Computed values

PbBa$_2$F$_6$ (Immm), (010) in-plane biaxial strain of +1.6% by HSE06 hybrid DFT (remark: without LO-TO splitting) → highest optical phonon frequency at Γ 303 1/cm
Lu$_2$Ac$_2$Te$_5$S (Cm), (010) in-plane biaxial strain of -0.8% by GGA-PBEsol (remark: without LO-TO splitting) → highest optical phonon frequency at Γ 215 1/cm
SnTi$_2$ (I4/mmm), under +3.6% shear between [001] and [100] by HSE06 hybrid DFT (remark: without LO-TO splitting) → highest optical phonon frequency at Γ 286 1/cm
BiCd$_2$ScO$_6$ (R3), lattice parameters set to ScZn$_2$BiO$_6$ values by GGA-PBEsol (remark: without LO-TO splitting) → highest optical phonon frequency at Γ 753 1/cm
Ag$_2$BaSi$_2$ (I4/mmm) by BEEF-vdW (remark: without LO-TO splitting) → highest optical phonon frequency at Γ 366 1/cm
YLiS$_2$ (P$\bar{3}$m1) by GGA-PBEsol (remark: without LO-TO splitting) → highest optical phonon frequency at Γ 380 1/cm
Al6P5Sb (P3m1) by r2SCAN meta-GGA (remark: without LO-TO splitting) → highest optical phonon frequency at Γ 474 1/cm
SnInAg$_2$Sb$_2$ (R3m), -2.25% uniaxial strain parallel to [0001] by r2SCAN meta-GGA (remark: without LO-TO splitting) → highest optical phonon frequency at Γ 142 1/cm
GaAlLi$_2$I$_8$ (C2), +1.5% uniaxial strain parallel to [001] by r2SCAN meta-GGA (remark: without LO-TO splitting) → highest optical phonon frequency at Γ 340 1/cm
NaCs$_3$Fr$_2$H$_6$ (Cm) by PET-MAD-S 1.6+D3(BJ) (machine-learned potential) (remark: without LO-TO splitting) → highest optical phonon frequency at Γ 793 1/cm
ZrIrSb (F-43m) by GGA-PBEsol (remark: without LO-TO splitting) → highest optical phonon frequency at Γ 204 1/cm
Mo$_2$V$_3$ (R$\bar{3}$m), -2.25% uniaxial strain parallel to [0001] by HSE06 hybrid DFT (remark: without LO-TO splitting) → highest optical phonon frequency at Γ 287 1/cm